non-crystalline In-Ga oxide of metal composition In:Ga = 1:1, In atom (neighbours O at 2.12, 2.19, 2.20 and 2.33 Å; nearest metal Ga at 3.12 Å; 1.99 Å from the defect) with the most spin in its sphere at an O vacancy (charge +1; the missing O was bonded to 2 In and 1 Ga; nearest metals In at 2.0 Å, In at 3.0 Å, Ga at 3.1 Å, Ga at 3.2 Å and Ga at 3.3 Å) by r²SCAN (remark: not checked against measurements; a learned potential made the glass; this method's Ga and In couplings were 30 to 70% too small in two measured radicals; the isotropic part lacks core polarization; this form is never the stable one in HSE06) -> isotropic ¹¹⁵In HFCC 7301 MHz, smallest-magnitude principal value of the ¹¹⁵In hyperfine tensor 7207 MHz, intermediate-magnitude principal value of the ¹¹⁵In hyperfine tensor 7215 MHz, A_max(¹¹⁵In) (hyperfine principal value of largest magnitude) 7482 MHz